{"formula": "Ga3AlO6", "sg": "R3", "case": "Ge substituting for Ga (site 2 of 3), 16.7% Ge", "xc": "DFT-LDA", "remark": "doubtful: the moment doesn't fit the electron count, so bands are partly filled on this k-mesh", "net spin moment of the cell [μB]": 0.727, "largest spin moment on one atom [μB]": 0.411}
{"formula": "orthorhombic ordered CdS0.5Te0.25Se0.25", "sg": "#25", "case": "substitutional antimony impurity at the selenium site, sublattice concentration 1/4", "xc": "GGA-PBEsol", "remark": "doubtful: the moment doesn't fit the electron count, so bands are partly filled on this k-mesh", "net spin moment of the cell [μB]": 0.777, "largest spin moment on one atom [μB]": 0.158}